Computed values

When the reaction Cr* + 3 F* + HCl(g) → Cr vacancy + CrF2Cl(g) + HF(g) at a top Cr atom (originally bonded to 5 F) on CrF3(01-12) slab at its fivefold-coordinated site (1.27 nm² supercell) is calculated with rev-vdW-DF2//r²SCAN+rVV10 (remark: r2SCAN+rVV10 missed its lab check on which materials etch; includes a rearrangement of the surface; its electronic state is in doubt), the energy of the overall reaction per atom removed is 4.64 eV. When the reaction Ga* + 3 F* + 3 C2H6(g) → Ga(C2H5)3(g) + 3 HF(g) at the added Ga atom (originally bonded to 6 F) on GaF3(01-12) with a single extra GaF3 formula unit (2.01 nm² supercell) is calculated with RPBE//r²SCAN+rVV10 (remark: r2SCAN+rVV10 missed its lab check on which materials etch), the energy of the overall reaction per atom removed is 4.11 eV. When the etch reaction ZnF2(s) + NMe3(g) → ZnF2(NMe3)(g) of periodic bulk crystal of ZnF2 (P42/mnm) is calculated with RPBE//r²SCAN+rVV10 (remark: only r2SCAN+rVV10 has a lab check's verdict), the energy of the overall reaction per atom removed is 0.64 eV. We ran r²SCAN+rVV10 on the reaction Hf* + 4 F* + 2 Sn(acac)2(g) → Hf vacancy + HfF2(acac)2(g) + 2 SnF(acac)(g) at a top Hf atom (originally bonded to 6 F) on a-HfOF2 (1.39 nm² supercell) (remark: this method missed its lab check on which materials etch; one site of one small amorphous model) and found that its energy of the overall reaction per atom removed is 1.92 eV. We ran rev-vdW-DF2//r²SCAN+rVV10 on the reaction Pd* + 2 Cl* + N2H4(g) → Pd vacancy + PdCl2(N2H4)(g) at a top Pd atom (originally bonded to 4 Cl) on α-phase PdCl2(110) (1.55 nm² supercell) (remark: not checked against measurements) and found that its energy of the overall reaction per atom removed is 2.67 eV. When the reaction Si* + 4 Hacac(g) → Si vacancy holding 4 H + Si(acac)4(g) at a top Si atom (originally bonded to 4 O) on amorphous SiO2 with 1.4 free OH per nm² (1.45 nm² cell) is calculated with r²SCAN+rVV10 (remark: this method missed its lab check on which materials etch; a state may be metastable; another Si also takes a fifth neighbour, which the equation doesn't show; one patch of a glass that a learned potential made; the site is in a strained three-membered ring; the surface is metastable, as it has a lower form), the energy of the overall reaction per atom removed is -1.51 eV. We ran RPBE//r²SCAN+rVV10 on the reaction Hf* + 4 F* + 3 Hacnac(g) → Hf vacancy + HfF(acnac)3(g) + 3 HF(g) (acnac = 4-iminopent-2-en-2-olate) at a top Hf atom (originally bonded to 6 F) on HfF4(100) (1.52 nm² cell) (remark: r2SCAN+rVV10 missed its lab check on which materials etch) and found that its energy of the overall reaction per atom removed is 2.32 eV. We ran rev-vdW-DF2//r²SCAN+rVV10 on the reaction Fe* + 2 Cl* + CH3CN(g) → Fe vacancy + FeCl2(CH3CN)(g) at a top Fe atom (originally bonded to 5 Cl) on FeCl2(10-14) (1.50 nm² cell) (remark: not checked against measurements; includes a rearrangement of the surface; its electronic state is in doubt; the vacancy's form may be peculiar to r2SCAN+rVV10) and found that its energy of the overall reaction per atom removed is 0.52 eV. When the reaction Mg* + 2 HCl(g) + THF(g) → Mg vacancy holding 2 H + MgCl2(THF)(g) at a top Mg atom (originally bonded to 5 O) on adsorbate-free MgO(100) (1.41 nm² supercell) is calculated with HSE06-D3(BJ)//r²SCAN+rVV10 (remark: not checked against measurements), the energy of the overall reaction per atom removed is -0.03 eV. When the reaction Hf* + 4 Cl* + H2O(g) → Hf vacancy + HfCl3(OH)(g) + HCl(g) at a top Hf atom (originally bonded to 4 O and 3 Cl) on chlorinated monoclinic HfO2(-111), with 9.2 Cl per nm² (1.31 nm² cell) is calculated with r²SCAN+rVV10 (remark: this method missed its lab check on which materials etch; includes the strain of a crowded layer; may include a rearrangement of the surface), the energy of the overall reaction per atom removed is 1.75 eV. We ran HSE06-D3(BJ)//r²SCAN+rVV10 on the reaction Sn* + 4 F* + Hacnac(g) → Sn vacancy + SnF3(acnac)(g) + HF(g) (acnac = 4-iminopent-2-en-2-olate) at a top Sn atom (originally bonded to 5 O and 1 F) on fluorinated (110) surface of rutile SnO2 bearing 9.3 F atoms per nm² (1.29 nm² supercell) (remark: r2SCAN+rVV10 missed its lab check on which materials etch; sensitive to the slab's thickness) and found that its energy of the overall reaction per atom removed is 5.05 eV. When the reaction Li* + F* + 2 CH3CN(g) → Li vacancy + LiF(CH3CN)2(g) at a top Li atom (originally bonded to 5 F) on (100) surface of LiF (1.18 nm² supercell) is calculated with ωB97M-V//r²SCAN+rVV10 (remark: not checked against measurements), the energy of the overall reaction per atom removed is 2.61 eV. When the reaction Cu* + 2 Cl* + Hdmae(g) → Cu vacancy + CuCl(dmae)(g) + HCl(g) (dmae = 2-dimethylaminoethoxide) at a top Cu atom (originally bonded to 4 Cl) on CuCl2(001) (1.67 nm² cell) is calculated with rev-vdW-DF2//r²SCAN+rVV10 (remark: r2SCAN+rVV10 missed its lab check on which materials etch; a lower magnetic state may exist; its electronic state is in doubt), the energy of the overall reaction per atom removed is 2.65 eV. We ran RPBE//r²SCAN+rVV10 on the reaction Al* + 3 F* + 3 Zn(C2H5)2(g) → Al vacancy + Al(C2H5)3(g) + 3 ZnF(C2H5)(g) at a top Al atom (originally bonded to 6 F) on (01-12) surface of α-AlF3 at its hexacoordinate site (1.92 nm² supercell) (remark: r2SCAN+rVV10 missed its lab check on which materials etch) and found that its energy of the overall reaction per atom removed is 5.47 eV. We ran HSE06-D3(BJ)//r²SCAN+rVV10 on the reaction In* + 3 F* + N2H4(g) → In vacancy + InF3(N2H4)(g) at a top In atom (originally bonded to 3 O and 3 F) on surface-fluorinated bixbyite In2O3(111) (F coverage: 3.4 atoms/nm²) (1.78 nm² supercell) (remark: not checked against measurements) and found that its energy of the overall reaction per atom removed is 4.64 eV. We ran ωB97M-V//r²SCAN+rVV10 on the reaction Pb* + 2 F* + HI(g) → Pb vacancy + PbFI(g) + HF(g) at a top Pb atom (originally bonded to 7 F) on (111) face of β-PbF2 (1.35 nm² supercell) (remark: r2SCAN+rVV10 missed its lab check on which materials etch; may include a rearrangement of the surface; the vacancy's form may be peculiar to r2SCAN+rVV10) and found that its energy of the overall reaction per atom removed is 2.27 eV. We ran ωB97M-V//r²SCAN+rVV10 on the etch reaction InF3(s) + en(g) → InF3(en)(g) (en = ethylenediamine) of periodic bulk crystal of InF3 (R-3c) (remark: only r2SCAN+rVV10 has a lab check's verdict) and found that its energy of the overall reaction per atom removed is 1.29 eV. When the etch reaction ZrF4(s) + 2 N2H4(g) → ZrF4(N2H4)2(g) of periodic bulk crystal of ZrF4 (C2/c) is calculated with HSE06-D3(BJ)//r²SCAN+rVV10 (remark: only r2SCAN+rVV10 has a lab check's verdict), the energy of the overall reaction per atom removed is 0.23 eV. We ran HSE06-D3(BJ)//r²SCAN+rVV10 on the reaction La* + 3 Cl* + 3 Hacnac(g) → La vacancy + La(acnac)3(g) + 3 HCl(g) (acnac = 4-iminopent-2-en-2-olate) at a top La atom (originally bonded to 8 Cl) on (10-10) surface of LaCl3 (1.96 nm² supercell) (remark: r2SCAN+rVV10 missed its lab check on which materials etch) and found that its energy of the overall reaction per atom removed is 5.47 eV. We ran RPBE//r²SCAN+rVV10 on the etch reaction CoO(s) + 2 HCl(g) + CO(g) → CoCl2(CO)(g) + H2O(g) of periodic bulk crystal of CoO (Fm-3m) (remark: only r2SCAN+rVV10 has a lab check's verdict; another spin state is close in energy) and found that its energy of the overall reaction per atom removed is -1.30 eV. We ran RPBE//r²SCAN+rVV10 on the etch reaction SrF2(s) + HNMe2(g) → SrF(NMe2)(g) + HF(g) of bulk SrF2 (Fm-3m) (remark: only r2SCAN+rVV10 has a lab check's verdict) and found that its energy of the overall reaction per atom removed is 4.98 eV. We ran HSE06-D3(BJ)//r²SCAN+rVV10 on the etch reaction MnCl2(s) + NMe3(g) → MnCl2(NMe3)(g) of periodic bulk crystal of MnCl2 (R-3m) (remark: only r2SCAN+rVV10 has a lab check's verdict) and found that its energy of the overall reaction per atom removed is 1.24 eV. When the reaction Cu* + Br* + pyridine(g) → Cu vacancy + CuBr(py)(g) (py = pyridine) at a top Cu atom (originally bonded to 3 Br) on (110) surface of CuBr (1.78 nm² supercell) is calculated with HSE06-D3(BJ)//r²SCAN+rVV10 (remark: not checked against measurements; the whole slab distorted, so it may not be the real surface), the energy of the overall reaction per atom removed is 1.23 eV. When the etch reaction SnF4(s) + 2 THF(g) → SnF4(THF)2(g) of periodic bulk crystal of SnF4 (I4/mmm) is calculated with RPBE//r²SCAN+rVV10 (remark: only r2SCAN+rVV10 has a lab check's verdict), the energy of the overall reaction per atom removed is -0.48 eV.